DFT results

When hexagonal AgMgY (P-62m, No. 189) is calculated with DFT-r2SCAN, the density of states at the Fermi level is 0.79 per eV per atom. When tetragonal Nb2Si2Ta (P4/mbm, No. 127) is calculated with DFT-r2SCAN, the density of states at the Fermi level is 0.59 per eV per atom. We ran DFT-r2SCAN on orthorhombic Ga3RhScSn2Y2 (Amm2, No. 38) and found that its density of states at the Fermi level is 0.37 per eV per atom. We ran DFT-r2SCAN on tetragonal Ni12Si3V (P4/mmm, No. 123) and found that its density of states at the Fermi level is 0.30 per eV per atom. We ran r2SCAN+rVV10 on Ba3Sn2N2 (P21/m) and found that its density of states at the Fermi level is 0.18 per eV per atom. When tetragonal CoPY (I41md, No. 109) is calculated with DFT-r2SCAN, the density of states at the Fermi level is 0.72 per eV per atom. We ran r2SCAN+U on monoclinic NiO8RbTc2 (C2/m, No. 12) and found that its density of states at the Fermi level is 0.27 per eV per atom. We ran DFT-r2SCAN on hexagonal PdSc2 (P-62m, No. 189) and found that its density of states at the Fermi level is 1.19 per eV per atom. We ran DFT-r2SCAN on tetragonal Ge2NdPt2 (I4/mmm, No. 139) and found that its density of states at the Fermi level is 0.50 per eV per atom. When MgVRh (P4/nmm) is calculated with DFT-r2SCAN, the density of states at the Fermi level is 0.47 per eV per atom. We ran DFT-r2SCAN on cubic Ca3Ge4Ni4 (I-43m, No. 217) and found that its density of states at the Fermi level is 0.69 per eV per atom. When LaMgCu2Ge2 (P-3m1) is calculated with DFT-r2SCAN, the density of states at the Fermi level is 0.37 per eV per atom.